First-principles data

Compound	Symmetry	System	Method	Remark	Result
Pb3C2Ge	P3m1	-	rev-vdW-DF2	-	N(E) within ~0.4 eV of E_F 0.280 states/eV per atom
ordered In0.25Ga0.75As	No. 38	-	GFN1-xTB (tight binding)	without LO-TO splitting	highest Γ-point phonon frequency 235 cm-1
TiVZn6	No. 123	-	PW91	doubtful: it includes the strain energy of another functional's geometry	E_f -0.15 eV/atom
TiGeO4	No. 216	at 6 GPa	r2SCAN	-	lattice constant a 8.026 Å; density 2.371 g/cm^3; minimum distance from Ti to its nearest neighbors 1.769 Å; maximum first-shell Ti–neighbour separation r_max 1.769 Å; change in cell volume -4.938 %